[PET-OMat-S (machine-learned potential)] tetragonal U-Cu-Al compound UCu₄Al₈ (I4/mmm): energy of formation = -0.2 eV per atom
[MACE-MPA-0 (machine-learned potential)] Sn5Ge3O8 (P4mm), P4mm order with 17% unlike pairs (remark: doubtful: it includes the strain energy of another functional's geometry): energy of formation = -1.3 eV per atom